Crystal & Symmetry & Case & Theory & Work function [eV] \\
\hline
orthorhombic PtP$_{2}$ (platinum diphosphide) & Pnnm, no. 58 & (010)-oriented surface & r²SCAN & 5.2 \\